DFT results

rMS-RPBEl gives Pd7Te (Fm-3m) (remark: doubtful: it includes the strain energy of another functional's geometry) a formation enthalpy of -0.15 eV per atom. vdW-DF-cx predicts that the (100) facet of tetragonal Ti4Fe (I4/m, no. 87) (10.6 Å film) has a work function Φ of 3.84 eV. r²SCAN gives the (11-20) facet of rhombohedral BaSrCuGe (R3m, no. 160) (4.3 Å film) a mean nearest-neighbour distance of 2.713 Å, a geometric slab thickness excluding atomic radii of 2.584 Å and a minimum nearest-neighbour distance of 2.369 Å. r²SCAN-L predicts that a neutral Sn-site vacancy in hexagonal Sc10Sn3Sb3 (P-62m, no. 189) (32-atom cell) has a density of states N(E) averaged over approximately E_F ± 0.4 eV of 0.944 states/eV per atom. HISS+SOC predicts that the (010) facet of monoclinic zirconium oxide (C2/m, no. 12) (11.8 Å film) has an E_vac − E_CBM of 1.93 eV. Experimentally, ZrO2 (phase not stated) has an electron affinity of 2.07 eV. r²SCAN+SOC gives In substituting for Zn in Ag9Zn2Ga (P4/mmm) (1 in 4) a density of states N(E) averaged over approximately E_F ± 0.4 eV of 0.288 states/eV per atom. HSE gives the (101) facet of tetragonal Ta4NbW (P4/mmm, no. 123) (9.3 Å film) a computed bandgap energy of 0.00 eV. r²SCAN+rVV10 predicts that a P dopant on a S site in orthorhombic CsLiFeS2 (Cmme, no. 67) (1 in 12) has a substitution energy of 2.43 eV. HSE predicts that Sr2MgS2I2 (I4/mmm) has a crystal density of 4.158 g/cm3, a mean nearest-neighbour distance of 2.834 Å, an a-axis lattice constant of 4.916 Å, a unit-cell parameter c of 17.11 Å and an average distance between Sr and its 4 nearest neighbours of 3.081 Å. r²SCAN gives KAgSe (P4/nmm) a formation enthalpy of -0.80 eV per atom. mBEEF predicts that monoclinic Ga5AlP2As4 (Cm, no. 8) (remark: doubtful: it includes the strain energy of another functional's geometry) has a formation enthalpy of -0.48 eV per atom. GGA-PBEsol predicts that the (100) facet of orthorhombic ordered Cd0.4Hg0.6Te (Imm2, no. 44) (4.6 Å film) has an ionization potential of 5.13 eV.